Crystal  System  Theory  Remark  Base-10 logarithm of the reaction probability per incident gas molecule at 300 °C, if not blocked by the layer
the reaction C2H4* → CH2CH* + H* on Rh(111) precovered with 4.0 CH per nm²  1.01 nm² cell  harmonic transition-state theory on r²SCAN+rVV10//rev-vdW-DF2  the same calculation in rev-vdW-DF2 missed its lab check on clean surfaces' barriers; any barrier to entering the layer is left out; the slab's lower magnetic state isn't used  0.0